Simulation summary

orthorhombic hafnium carbodiimide (Pnnm, No. 58) by r2SCAN+rVV10 -> V/N 14.7 Å³/atom